Mg4SeTe3 [P-4m2], As substituting for Se, 1 in 4 / DFT (PBEsol) / substitution energy E_sub: 2.6 eV
In4Al2N5P [Cm, no. 8], gallium substitutional on aluminum (Ga_Al) (site 2 of 2), 1/4 substitution / DFT-LDA (remark: doubtful: it includes the strain energy of another functional's geometry) / substitution energy E_sub: 1.5 eV
MgZn5O6 [Cm], Sn substituting for Zn (site 1 of 5), 1 in 15 / MACE-MPA-0 (machine-learned potential) / substitution energy E_sub: 1.7 eV
Ag3Cu3Sn2 [Pmm2, no. 25], cadmium substitutional on silver (Cd_Ag) (site 2 of 2), (100) biaxial strain ε_∥ = -0.75% (ordered-cell indexing), 1 of 12 sublattice sites / DFT-LDA / substitution energy E_sub: 0.4 eV
β-SiC, boron substitutional on silicon (B_Si), 1/27 substitution / DFT (PBE) (remark: doubtful: it includes the strain energy of another functional's geometry) / substitution energy E_sub: 2.4 eV
GaAl5N3P3 [Cm, no. 8], scandium substitutional on aluminum (Sc_Al) (site 1 of 5), 1/15 substitution / DFT (PBE) / substitution energy E_sub: -1.0 eV
GaSc3O6 [R-3], Zr substituting for Sc (site 1 of 2), 1 in 12 / PET-OMat-S (machine-learned potential) / substitution energy E_sub: 0.2 eV
TaNbN [P31m, no. 157], sulfur substitutional on nitrogen (S_N) (site 1 of 2), 1/9 substitution / DFT (PBEsol) / substitution energy E_sub: 2.9 eV
HfZr2Se6 [P-1, no. 2], tantalum substitutional on hafnium (Ta_Hf), 1/4 substitution / PBE+D3(BJ) (remark: doubtful) / substitution energy E_sub: 1.8 eV
Cd2SSe [Pm], As substituting for Se (site 2 of 4), 1 in 8 / DFT (PBE) / substitution energy E_sub: 2.0 eV
Y2CO [R-3m, no. 166], nitrogen substitutional on oxygen (N_O), 1/7 substitution / DFT (r2SCAN) / substitution energy E_sub: 3.8 eV
Hf3NbC4 [R-3m], P substituting for C (next to 6 Hf), 1 in 16 / DFT (PBE) / substitution energy E_sub: 0.8 eV
TlAlF4 [I4/mcm, no. 140], germanium substitutional on aluminum (Ge_Al), 1/4 substitution / SevenNet-l3i5 (machine-learned potential) / substitution energy E_sub: 5.9 eV
LaYGeO5 [Pc, no. 7], arsenic substitutional on oxygen (As_O) (site 4 of 10), 1/20 substitution / SevenNet-0 (machine-learned potential) / substitution energy E_sub: 5.1 eV
β-HGaO2, tin substitutional on gallium (Sn_Ga), 1/8 substitution / PBEsol+D3 (remark: doubtful: it includes the strain energy of another functional's geometry) / substitution energy E_sub: 2.5 eV
ScGe2SbTe5 [P3m1], B substituting for Ge (site 2 of 2), 1 in 8 / DFT-LDA (remark: doubtful: it includes the strain energy of another functional's geometry) / substitution energy E_sub: 2.8 eV
Ni4As3Se5 [R3], Al substituting for Ni (next to 3 As and 3 Se), 1 in 8 / DFT (PBE) (remark: doubtful: it includes the strain energy of another functional's geometry) / substitution energy E_sub: -0.3 eV
ordered MgS0.5Se0.5 [P-4m2, no. 115], arsenic substitutional on selenium (As_Se), 1/8 substitution / r²SCAN+D4 (remark: doubtful: it includes the strain energy of another functional's geometry) / substitution energy E_sub: 3.3 eV
In6TeSe3S2, bismuth substitutional on sulfur (Bi_S) in a sheet, 1/6 substitution / PBE+D4 (remark: doubtful: it includes the strain energy of another functional's geometry) / substitution energy E_sub: 2.4 eV
Pb3Se2Te [C2/m], Ga substituting for Pb (site 2 of 2), 1 in 15 / DFT (PBE) (remark: doubtful) / substitution energy E_sub: 0.5 eV
TiGeO4 [Pnc2, no. 30], aluminum substitutional on titanium (Al_Ti), 1/4 substitution / RPBE (remark: doubtful: it includes the strain energy of another functional's geometry) / substitution energy E_sub: 2.7 eV
Ti4CN3 [Pm-3m, no. 221], oxygen substitutional on carbon (O_C), 1/4 substitution / SevenNet-0 (machine-learned potential) / substitution energy E_sub: -3.2 eV
TiNbSi2 [Immm, no. 71], molybdenum substitutional on niobium (Mo_Nb), 1/8 substitution / DFT (PBE) / substitution energy E_sub: 0.4 eV
delafossite AgInO2 [R-3m], Pb substituting for In, 1 in 7 / DFT (PBEsol) / substitution energy E_sub: 2.0 eV